Simulation summary

1. Ga2SiTe (I-42d): HSE06+D3 volume 24.9 Å³/atom
2. Co3Al2B2 (Cmmm): r2SCAN meta-GGA ratio of the second-greatest to the greatest of the three principal plasma energies 0.95, share of sunlight that a flat surface absorbs 52 %, transmittance of daylight through a film 10 nm thick 33 %, plasmonic quality −ε1/ε2 at 532 nm 0.00, reflectance at 532 nm 41 %, contrast of the reflectance between polarisations at 532 nm 7 points
3. Er3B5O12 (Pmna), (100) surface plane: r2SCAN meta-GGA surface energy 1.32 J/m2
4. PtSbS (P213), compare: mixture: LDA against the same mixture relaxed again energy in LDA above the mixture of its competing phases -16 meV per atom
5. Bi24B2O39 (P1): r2SCANh volume 16.1 Å³/atom
6. WFe22B6 (F-43m): r2SCAN, for the best-conducting or the mean polarisation (remark: above a zero of ε1 at 0.88 eV that is too damped to count) energy of the lowest plasmon for the best-conducting or the mean polarisation 22.50 eV
7. NaCuTe (P4/nmm), (112) surface plane: r2SCAN+rVV10 surface energy 0.40 J/m2
8. TiV3 (Fm-3m), (210) surface plane: r2SCAN meta-GGA work function 3.76 eV
9. monoclinic SrAl2O4: HSE06 hybrid DFT lattice thermal conductivity along a at 300 K by the Boltzmann equation in HSE06 2.70 W/(m K), lattice thermal conductivity along b at 300 K by the Boltzmann equation in HSE06 2.36 W/(m K), lattice thermal conductivity along c at 300 K by the Boltzmann equation in HSE06 2.73 W/(m K), free path beyond which half of the heat is carried at 300 K by the Boltzmann equation in HSE06 28.8 nm, mean lattice thermal conductivity with one isotope of each element at 300 K by the Boltzmann equation in HSE06 2.60 W/(m K), share of the heat-carrying phonons' scattering that is by four-phonon collisions at 300 K by the Boltzmann equation in HSE06 8.9 %
10. wurtsalt ZnZrN2: r2SCAN meta-GGA lattice thermal conductivity in its best direction at 300 K by the Boltzmann equation in r2SCAN 8.24 W/(m K)
11. Sr2ZnAl7 (P4mm): phonons alone in PBEsol, at 300 K mean free path of electrons at 300 K 14.4 nm
12. NaInSn2 (P212121), (001) surface plane: r2SCAN meta-GGA surface energy 0.42 J/m2
13. YGaO3 (R-3), (2-1-13) surface plane: r2SCAN meta-GGA ionization energy 5.97 eV
14. Ba2SiTe4 (P21/m): Boltzmann equation in r2SCAN+rVV10 mean width of the phonons, as a share of their frequency, at 300 K by the Boltzmann equation in r2SCAN 11.15 %
15. NiIrSi (Pnma): DFT-LDA energy of formation -0.58 eV/atom
16. LiAg2In4 (P4/mmm): r2SCAN meta-GGA net moment 0.00 μB/atom
17. In6S7 (P21/m), wavelength: 850, thickness: 600, diameter: 5, bias: 1.2, gap: HSE06, bands: hse06, electron mobility: 2300, hole mobility: 1200: HSE06, with r2SCAN's spin-orbit correction (remark: with an input set by hand) calculated band gap in the photodiode 0.69 eV
18. Pb2Ti3O8 (Cm): DD-r2SCANH with spin-orbit coupling excess of the least direct gap over the band gap by DD-r2SCANH 0.27 eV
19. LiLuF4 (I41/a): r2SCAN, Reuss's bound at 300 K Reuss bulk modulus at 300 K by r2SCAN 86.0 GPa; vs observed: bulk modulus = 85 GPa (scheelite, 298 K, Birch-Murnaghan fit, synchrotron powder XRD)
20. AgIn2AsTe2 (I-4m2): r2SCAN+rVV10 lattice thermal conductivity in its best direction at 300 K by the Boltzmann equation in r2SCAN 2.31 W/(m K)
21. WTeS (P-3m1): r2SCAN+rVV10 shear modulus 23 GPa, Young's modulus 59 GPa
22. Sc2CSb (P63/mmc): r2SCAN meta-GGA net moment 0.00 μB/atom
23. Sc4GeN3 (P63/mmc): r2SCAN, with independent particles film's extinction coefficient k at 193 nm 1.69, film's refractive index n at 193 nm 2.07
24. β-Al2TiO5 (Cmcm): a fit to the RPA's screening (on r2SCAN's bands) inverse range of the screening 1.41 Å⁻¹
25. Zr2SnO6 (P-31m): B3LYP energy of formation -2.90 eV/atom
26. Sc3AuN (Imma): r2SCAN meta-GGA free path beyond which half of the heat is carried at 300 K by the Boltzmann equation in r2SCAN 9.5 nm, share of the heat-carrying phonons' scattering that is by four-phonon collisions at 300 K by the Boltzmann equation in r2SCAN 12.0 %
27. NaIr2GaAs (P4/nmm): r2SCAN meta-GGA net moment 0.00 μB/atom
28. Ce3Pt3Sb4 (I-43d): HSE06 hybrid DFT calculated band gap 0.78 eV; vs observed: band gap = 0.08 eV
29. MgZn2Se3 (Cc): HSE06 with independent particles, at long wavelengths long-wave birefringence by independent particles on HSE06's bands 0.005, long-wave refractive index by independent particles on HSE06's bands 2.28
30. Na2HgGeO4 (I-4): r2SCAN meta-GGA static permittivity 9.0
31. ordered Mg0.5Cd0.5Se (I-42d), (102) surface plane: r2SCAN meta-GGA surface energy 0.46 J/m2
32. DyAgIn2 (I4/mmm): r2SCAN meta-GGA bulk modulus 70 GPa